{"formula": "shorted FeCAP made of (111)-oriented Pca21 Hf0.5Zr0.5O2 and Ru(0001) electrodes", "case": "6 cation planes thick, ordered alloy, hcp Ru strained to fit the film, abrupt single-domain model, polarization counted from cubic fluorite, with Mg in place of all the outermost cations and 1 O removed for each outermost cation at its top interface, polarized toward the top interface", "xc": "HSE06 band edges on the r2SCAN+rVV10 line-up", "remark": "this method missed its lab check", "electron SBH at the interface on the tail side of the polarization vector [eV]": 2.13, "E_C − E_F at the interface that the polarisation points towards [eV]": 2.67, "depth of the valence-band maximum below the electrode Fermi level (P away from the interface) [eV]": 3.53, "p-type SBH (polarization into the interface) [eV]": 2.99}
{"formula": "shorted FeCAP made of (001)-oriented Pca21 Hf0.5Zr0.5O2 and W(110) electrodes", "case": "8 cation monolayers, chemically ordered alloy, epitaxially strained bcc W, ideal abrupt monodomain, nonpolar reference cubic fluorite, Mo substituted for the electrode metal in the plane next to the film at the top interface, P pointing toward the bottom, away from the top interface", "xc": "TASK on r2SCAN+rVV10 geometries", "remark": "the same calculation in HSE06 missed its lab check", "electron SBH at the interface on the tail side of the polarization vector [eV]": 1.95, "E_C − E_F at the interface that the polarisation points towards [eV]": 2.40, "depth of the valence-band maximum below the electrode Fermi level (P away from the interface) [eV]": 3.40, "p-type SBH (polarization into the interface) [eV]": 2.95}
{"formula": "ferroelectric Pca2_1 ZrO2(001) film sandwiched between B-terminated ZrB2(0001) electrodes under short-circuit conditions", "case": "thickness 8 cation planes, AlB2-structured ZrB2 strained in plane to the ferroelectric, atomically sharp interfaces, monodomain, polarization with respect to the cubic fluorite phase", "xc": "PBEsol with a finer k-mesh on r2SCAN+rVV10 geometries", "remark": "the same calculation in HSE06 missed its lab check", "E_C − E_F at the interface that the polarisation points towards [eV]": 1.85, "p-type SBH (polarization into the interface) [eV]": 2.04}
{"formula": "a shorted capacitor of tetragonal (P4mm) PbTiO3 (001) on SrO-ended SrRuO3(001) and under Ag(001)", "case": "17 cation planes thick, ending in TiO2, cubic perovskite SrRuO3 and fcc Ag strained to fit the film, abrupt single-domain model, polarized away from the top interface", "xc": "PBEsol with a finer k-mesh on r2SCAN+rVV10 geometries", "remark": "the same calculation in HSE06 missed its lab check; the top electrode is strained by up to 5.0%; sensitive to the k-mesh; carriers spilled into the film in r2SCAN+rVV10, so barriers and fields reflect a pinned band edge, not the interface", "electron SBH at the interface on the tail side of the polarization vector [eV]": 0.85, "E_C − E_F at the interface that the polarisation points towards [eV]": -0.31, "depth of the valence-band maximum below the electrode Fermi level (P away from the interface) [eV]": 0.77, "p-type SBH (polarization into the interface) [eV]": 1.94}
{"formula": "a shorted capacitor of wurtzite Al0.67Sc0.33N (0001) between Pd(110) electrodes", "case": "8 cation planes thick, ordered alloy with zigzag chains of the rarer cation, fcc Pd strained to fit the film, abrupt single-domain model", "xc": "PBEsol on r2SCAN+rVV10 geometries", "remark": "the same calculation in HSE06 missed its lab check; the electrode is strained by up to 5.6%; an electrode reconstructed", "electron SBH at the interface on the tail side of the polarization vector [eV]": 1.86, "E_C − E_F at the interface that the polarisation points towards [eV]": 1.16, "depth of the valence-band maximum below the electrode Fermi level (P away from the interface) [eV]": 0.69, "p-type SBH (polarization into the interface) [eV]": 1.39}
{"formula": "Re(0001)/w-Ga0.67Sc0.33N(0001)/Re(0001) junction in short circuit", "case": "monodomain film with 8 cation planes, chemically ordered with the minority cation in zigzag chains, lattice mismatch taken up by straining the hcp Re", "xc": "r2SCAN+rVV10", "remark": "the same calculation in HSE06 missed its lab check; an interface reacted", "electron SBH at the interface on the tail side of the polarization vector [eV]": 1.56, "E_C − E_F at the interface that the polarisation points towards [eV]": 1.70, "depth of the valence-band maximum below the electrode Fermi level (P away from the interface) [eV]": 1.89, "p-type SBH (polarization into the interface) [eV]": 1.74}
{"formula": "T-phase (P4mm) PbZr0.5Ti0.5O3 (001) layer between two grounded Pd (001) contacts", "case": "film of 17 cation planes with (Zr,Ti)O2 termination, ordered alloy, fcc Pd strained to match the film, sharp interfaces with a single domain", "xc": "PBEsol on r2SCAN+rVV10 geometries", "remark": "the same calculation in HSE06 missed its lab check; sensitive to spin", "electron SBH at the interface on the tail side of the polarization vector [eV]": 1.46, "E_C − E_F at the interface that the polarisation points towards [eV]": 0.37, "depth of the valence-band maximum below the electrode Fermi level (P away from the interface) [eV]": 0.95, "p-type SBH (polarization into the interface) [eV]": 2.03}
{"formula": "(001)-oriented ferroelectric KNbO3 film (P4mm) sandwiched between short-circuited TiN(001) electrodes", "case": "17 cation planes thick, ending in KO, rock-salt TiN strained to fit the film, started as one domain, polarity named as it started", "xc": "RPBE on r2SCAN+rVV10 geometries", "remark": "the same calculation in HSE06 missed its lab check; the electrode is strained by up to 6.0%; the film split into two opposed domains, so its polarization and field are only means; carriers spilled into the film in r2SCAN+rVV10, so barriers and fields reflect a pinned band edge, not the interface; rough, as the potential in the film isn't linear", "electron SBH at the interface on the tail side of the polarization vector [eV]": -0.50, "E_C − E_F at the interface that the polarisation points towards [eV]": -0.49, "depth of the valence-band maximum below the electrode Fermi level (P away from the interface) [eV]": 2.11, "p-type SBH (polarization into the interface) [eV]": 2.09}
{"formula": "shorted parallel-plate capacitor made of (0001)-oriented WZ Ga0.67Sc0.33N and (111)-oriented, titanium-terminated TiC electrodes", "case": "monodomain film with 8 cation planes, chemically ordered with the minority cation in zigzag chains, lattice mismatch taken up by straining the rocksalt TiC", "xc": "PBEsol with a finer k-mesh on r2SCAN+rVV10 geometries", "remark": "the same calculation in HSE06 missed its lab check; the electrode is strained by up to 6.3%; an interface reacted; rough, as the potential in the film isn't linear", "electron SBH at the interface on the tail side of the polarization vector [eV]": 0.98, "E_C − E_F at the interface that the polarisation points towards [eV]": 0.56, "depth of the valence-band maximum below the electrode Fermi level (P away from the interface) [eV]": 2.03, "p-type SBH (polarization into the interface) [eV]": 2.44}
{"formula": "shorted capacitor of wurtzite Al0.67Sc0.33N (0001) on Al(111) and under Ru(0001)", "case": "8 cation planes thick, ordered alloy with zigzag chains of the rarer cation, fcc Al and hcp Ru strained to fit the film, abrupt single-domain model, polarized away from the top interface", "xc": "TASK on r2SCAN+rVV10 geometries", "remark": "the same calculation in HSE06 missed its lab check", "electron SBH at the interface on the tail side of the polarization vector [eV]": 1.73, "E_C − E_F at the interface that the polarisation points towards [eV]": 1.43, "depth of the valence-band maximum below the electrode Fermi level (P away from the interface) [eV]": 2.12, "p-type SBH (polarization into the interface) [eV]": 2.42}
{"formula": "shorted capacitor of polar (Pca21) Hf0.5Zr0.5O2 (001) on Ti-ended TiN(111) and under Nb-ended NbN(111)", "case": "8 cation planes thick, ordered alloy, rock-salt TiN and rock-salt NbN strained to fit the film, abrupt single-domain model, polarization counted from cubic fluorite, polarized away from the top interface", "xc": "RPBE on r2SCAN+rVV10 geometries", "remark": "the same calculation in HSE06 missed its lab check; an electrode reconstructed; the film became distorted at an interface", "electron SBH at the interface on the tail side of the polarization vector [eV]": 0.88, "E_C − E_F at the interface that the polarisation points towards [eV]": 0.33, "depth of the valence-band maximum below the electrode Fermi level (P away from the interface) [eV]": 3.25, "p-type SBH (polarization into the interface) [eV]": 3.80}
{"formula": "ferroelectric Pca2_1 HfO2(001) film sandwiched between Ti-terminated TiN(111) electrodes under short-circuit conditions", "case": "8 cation planes thick, rock-salt TiN strained to fit the film, abrupt single-domain model, polarization counted from cubic fluorite, with 1/2 O added and 1/2 H added for each outermost cation at its top interface, polarized away from the top interface", "xc": "PBEsol with a finer k-mesh on r2SCAN+rVV10 geometries", "remark": "the same calculation in HSE06 missed its lab check", "electron SBH at the interface on the tail side of the polarization vector [eV]": 0.95, "E_C − E_F at the interface that the polarisation points towards [eV]": 1.09, "depth of the valence-band maximum below the electrode Fermi level (P away from the interface) [eV]": 3.44, "p-type SBH (polarization into the interface) [eV]": 3.31}
{"formula": "shorted capacitor of wurtzite Al0.67Sc0.33N (0001) on Pt(111) and under W(110)", "case": "8 cation planes thick, ordered alloy with zigzag chains of the rarer cation, fcc Pt and bcc W strained to fit the film, abrupt single-domain model, polarized toward the top interface", "xc": "HSE06 band edges on the r2SCAN+rVV10 line-up", "remark": "this method missed its lab check; an electrode reconstructed", "electron SBH at the interface on the tail side of the polarization vector [eV]": 2.14, "E_C − E_F at the interface that the polarisation points towards [eV]": 1.78, "depth of the valence-band maximum below the electrode Fermi level (P away from the interface) [eV]": 1.99, "p-type SBH (polarization into the interface) [eV]": 2.35}
{"formula": "wurtzite Al0.67Sc0.33N(0001) film sandwiched between two W(110) electrodes under short-circuit boundary conditions", "case": "8 cation planes thick, ordered alloy with zigzag chains of the rarer cation, bcc W strained to fit the film, abrupt single-domain model, with 1/3 N removed for each outermost cation at its top interface, polarized toward the top interface", "xc": "LDA on r2SCAN+rVV10 geometries", "remark": "the same calculation in HSE06 missed its lab check", "electron SBH at the interface on the tail side of the polarization vector [eV]": 0.72, "E_C − E_F at the interface that the polarisation points towards [eV]": 0.84, "depth of the valence-band maximum below the electrode Fermi level (P away from the interface) [eV]": 2.07, "p-type SBH (polarization into the interface) [eV]": 1.95}
{"formula": "wurtzite Al0.75Y0.25N(0001) film sandwiched between two Mo(110) electrodes under short-circuit boundary conditions", "case": "film of 8 cation monolayers, minority cations ordered in zigzag chains, bcc Mo strained in-plane to the film, single-domain", "xc": "PBEsol with a finer k-mesh on r2SCAN+rVV10 geometries", "remark": "the same calculation in HSE06 missed its lab check; the electrode is strained by up to 5.1%; an interface reacted", "electron SBH at the interface on the tail side of the polarization vector [eV]": 0.58, "E_C − E_F at the interface that the polarisation points towards [eV]": 1.26, "depth of the valence-band maximum below the electrode Fermi level (P away from the interface) [eV]": 2.15, "p-type SBH (polarization into the interface) [eV]": 1.48}
{"formula": "shorted parallel-plate capacitor made of (0001)-oriented WZ Al0.67Sc0.33N and (111)-oriented, titanium-terminated TiN electrodes", "case": "8 cation planes thick, ordered alloy with zigzag chains of the rarer cation, rock-salt TiN strained to fit the film, single domain, with Ga in place of all the outermost cations at its top interface, polarized toward the top interface", "xc": "RPBE on r2SCAN+rVV10 geometries", "remark": "the same calculation in HSE06 missed its lab check; the electrode is strained by up to 5.6%; an interface reacted", "electron SBH at the interface on the tail side of the polarization vector [eV]": 0.43, "E_C − E_F at the interface that the polarisation points towards [eV]": 0.52, "depth of the valence-band maximum below the electrode Fermi level (P away from the interface) [eV]": 2.46, "p-type SBH (polarization into the interface) [eV]": 2.36}
{"formula": "a shorted capacitor of wurtzite Al0.86B0.14N (0001) between Nb-ended NbN(111) electrodes", "case": "8 cation planes thick, ordered alloy with zigzag chains of the rarer cation, rock-salt NbN strained to fit the film, single domain", "xc": "HSE06 band edges on the r2SCAN+rVV10 line-up", "remark": "this method missed its lab check; an electrode reconstructed; an interface reacted", "electron SBH at the interface on the tail side of the polarization vector [eV]": 2.14, "E_C − E_F at the interface that the polarisation points towards [eV]": 2.58, "depth of the valence-band maximum below the electrode Fermi level (P away from the interface) [eV]": 3.75, "p-type SBH (polarization into the interface) [eV]": 3.31}
{"formula": "a shorted capacitor of polar (Pca21) Hf0.5Zr0.5O2 (001) between Ti-ended TiN(111) electrodes", "case": "8 cation planes thick, ordered alloy, rock-salt TiN strained to fit the film, abrupt single-domain model, polarization counted from cubic fluorite, with La in place of all the outermost cations and 1/2 O removed for each outermost cation at its top interface, polarized toward the top interface", "xc": "PBEsol on r2SCAN+rVV10 geometries", "remark": "the same calculation in HSE06 missed its lab check; sensitive to spin", "electron SBH at the interface on the tail side of the polarization vector [eV]": 0.75, "E_C − E_F at the interface that the polarisation points towards [eV]": 0.86, "depth of the valence-band maximum below the electrode Fermi level (P away from the interface) [eV]": 3.28, "p-type SBH (polarization into the interface) [eV]": 3.18}
{"formula": "PbTiO3(001) thin-film capacitor (polar tetragonal P4mm phase) with Co-terminated CoAl(001) electrodes at zero bias (short circuit)", "case": "16 cation-plane slab terminated by TiO2 at the bottom and PbO at the top, CoAl electrodes (CsCl structure type) strained in-plane to the film, abrupt interfaces, single domain, P down (toward the bottom interface)", "xc": "r2SCAN+rVV10", "remark": "the same calculation in HSE06 missed its lab check; sensitive to spin; carriers spilled into the film in r2SCAN+rVV10, so barriers and fields reflect a pinned band edge, not the interface", "electron SBH at the interface on the tail side of the polarization vector [eV]": 0.58, "E_C − E_F at the interface that the polarisation points towards [eV]": -0.35, "depth of the valence-band maximum below the electrode Fermi level (P away from the interface) [eV]": 1.42, "p-type SBH (polarization into the interface) [eV]": 2.35}